Simulation summary

## ZnO(101̄0) (wurtzite), fluorinated, 11.9 F per square nanometre, F atom (in FXe; bonded to Xe) of reacted XeF2 (split into FXe (on O) and F (on Zn)), adsorbed at a surface density of 0.75 × 10¹⁴ per cm²
r2SCAN on r2SCAN+rVV10 geometries results
remark: the surface is metastable, as it has a lower form; other products may be lower
Bader effective charge of fluorine in the ground state: -0.57 e

## CuAl [C2/m], F at a vacancy of Cu near Cu on Al's site, substituting one 2d Al atom, β = 125°
LAK + defect scattering theory results
remark: not checked against measurements; another form has nearly the same energy
direction-averaged residual resistivity per atomic percent in the dilute limit: 20.7 μΩ cm per at.%

## an extra Au atom in amorphous Ru80P20, relaxed from the largest voids, mean over sites
PBEsol on r2SCAN geometries results
remark: the same calculation in r2SCAN missed its lab check; a learned potential made the glass; other atoms move most in some hops; single hops understate the barrier to diffusion
E_m of the easiest single hop: 1.71 eV

## bare Mo(110), band of the Mo-F stretch of F bonded to Mo and W (4 modes per cell) at the reacting site after the step WF6 → WF5* + F*, 1.1 nm² cell
r2SCAN+rVV10 results
remark: not checked against measurements; the product may have lower forms
surface-normal component of the infrared intensity per cell: 7.8 km/mol

## OH-terminated α-cristobalite SiO₂(101) with 4.9 single Si-OH groups per nm², band of the symmetric Ge-O stretch of OH bonded to Ge (one mode per cell) at the reacting site before the step Ge-O-H* + HfCl4 → Ge-O-HfCl3* + HCl (earlier: GeCl4 binds at O-H and loses Cl as HCl, then H2O replaces the grafted group's Cl with OH, releasing HCl (three times)), simulation cell of 1.6 nm²
rev-vdW-DF2 results
remark: such values missed their lab check in r2SCAN+rVV10; less sure, as it couples to atoms that were held
vibrational frequency in the harmonic approximation: 666 cm-1

## vacuum-separated ZrO₂ (001) slab containing 6 cation planes and constructed from the antipolar orthorhombic structure (space group Pbca), indices based on a 10.1 × 5.3 × 5.1 Å unit cell, no adsorbates, 2 Y_Zr + 1 V_O per 53 Å² cell, dopants at the slab center
r2SCAN on r2SCAN+rVV10 geometries results
remark: not checked against measurements; the doped film is only metastable; includes a rearrangement of a face
E_sol vs. Y₂O₃ (bixbyite, consumed) and ZrO₂ (monoclinic, released): 0.282 eV per Y
size of the change in the vacuum-level discontinuity caused by doping: 0.42 eV

## cubic BN (F-43m) doped with S on 6.25% of the N sites (5.3×10²¹ cm⁻³), without spin-orbit coupling, periodic arrangement of neutral dopant atoms, undoped bulk r2SCAN cell dimensions
HSE06 on r2SCAN geometries results
remark: not checked against measurements
dopant scattering strength for electrons 0.00 eV from the band edge at scattering vector 1.74 Å⁻¹, as rms matrix element times cell volume: 20 eV Å³

## Ru(0001)-(2×2) with 0.25 ML of O in hcp sites, S atom (bonded to 2 O, and to 2 Ru of the surface) of intact adsorbed SO2, adsorbed at a surface density of 0.99 × 10¹⁴ per cm²
r2SCAN ΔSCF on r2SCAN+rVV10 geometries results
E_B(S 2p3/2) (E_F = 0, calibrated to one experimental line): 164.88 eV

## gaseous Zr(N(CH3)2)3(SiH3)
ωB97X-D3(BJ) results
molecular dipole moment: 4.05 D

## non-crystalline In–Ga–Zn oxide with [In]:[Ga]:[Zn] = 1:1:4, Zn atom (neighbours O at 1.98, 1.98 and 1.99 Å; H at 1.59 Å; nearest metal Zn at 2.95 Å; 1.59 Å from the defect) at an O vacancy holding one H (charge -1; as H on metal; the missing O was bonded to 1 Ga and 2 Zn; nearest metals Zn at 1.4 Å, Ga at 1.8 Å, Zn at 2.0 Å, Zn at 3.4 Å and In at 3.6 Å)
HSE06 on r2SCAN geometries results
remark: such values missed their lab check; a learned potential made the glass; it may ionize in a larger cell; metals trap two of the electrons, and in HSE06 such forms are almost never as stable as charge +1
⁶⁷Zn quadrupole coupling constant (C_Q): -19.4 MHz
η (EFG): 0.64

## vacuum-separated ZrO₂ (100) slab containing 4 cation planes and constructed from the antipolar orthorhombic structure (space group Pbca), clean slab, indexed to a 10.1 × 5.3 × 5.1 Å bulk cell
PBEsol on r2SCAN+rVV10 geometries results
remark: not checked against measurements; it may have no barrier to the lower form; only metastable
surface energy (mean of both faces): 1.72 J m⁻²
ΔE vs. bulk monoclinic (P21/c): 758.8 meV per cation
absolute difference in E_vac between the top and bottom surfaces: 0.00 eV

## InAlP2 [P-4m2], Pb on Al's site, with the pure elements as reservoirs
r2SCAN with HSE06 band edges results
remark: not checked against measurements
defect formation energy at mid-gap: 2.34 eV
equilibrium charge state for a mid-gap Fermi level: 1 e

## bare (0001) β-Si₃N₄, Cl atom (bonded to Si, and to Si of the surface; Cl-Si 2.18 Å, Cl-surface Si 2.19 Å; one of 2 alike) of intact adsorbed Si2Cl6, adsorbed at a surface density of 0.67 × 10¹⁴ per cm²
PBEsol ΔSCF on r2SCAN+rVV10 geometries results
remark: its lab check passed, but had no case like this; the surface is metastable, as it has a lower form; partly dissociated, with a bond stretched by over 18%; at best metastable, as a reacted form is lower
binding energy E_b of the chlorine 2p3/2 level with respect to the vacuum level of the surface without adsorbates (calibrated to one measured line): 205.93 eV

## reaction Ni(EtCp)2* → Ni(cyclo[C(CHCH3)CHCHCHCH])(EtCp)* + H* on Ni/Si-terminated NiSi(010) (axes b < a < c)
rev-vdW-DF2 results
TS C···H distance (bond cleavage): 1.94 Å
magnitude of the imaginary frequency at the transition state in the rigid-slab approximation: 121 cm-1
Q_ads^TS (Bader, net): -1.41 e
ΔZPE‡ (forward): -0.17 eV

## Al-substituted GaN (P63mc, Ga-site dopant fraction 6.25%, dopant concentration 2.7×10²¹ cm⁻³), without spin-orbit coupling, periodic arrangement of neutral dopant atoms, undoped bulk r2SCAN cell dimensions
TASK on r2SCAN geometries results
remark: not checked against measurements
number of free charge carriers in the host bands per impurity atom: 0.00

## intermediate of the gas-phase ligand exchange V(N(CH3)2)4 + AlH3 → VH(N(CH3)2)3 + AlH2(N(CH3)2), doublet, old and new bonds simultaneously present
ωB97M-V//ωB97X-D3(BJ) results
remark: not checked against measurements
relative enthalpy at 298 K (vs. separated reactants): -139.2 kJ mol⁻¹